## CdCs<sub>3</sub>I<sub>4</sub>NO<sub>3</sub> in Pnma
r²SCAN+rVV10 shifted to the HSE06 gap results
refractive index at 589 nm (along a): 1.86
refractive index at 589 nm (along b): 1.89
refractive index at 589 nm (along c): 1.83